DFT results

Crystal  Symmetry  Case  Theory  ²⁷Al CQ [MHz]  Atomic spin population (Voronoi partitioning) [electrons]
wurtzite AlN  P63mc  Si on Al's site next to a vacancy of N, charge -1, spin 1/2, about Cs symmetry, nucleus: Al with 4 N at 1.86 to 1.90 Å, 5.24 Å from the atom with the most spin, mean of 2 alike  DD-PBE0 on HSE06 geometries  -2.43  0.010
α-Al₂O₃  -  Y replacing Al next to an O-site vacancy, charge +1, spin 1/2, about C1 symmetry, nucleus: Al with 5 O at 1.75 to 1.97 Å, 3.83 Å from the atom with the most spin  PBEsol on HSE06 geometries  5.60  0.084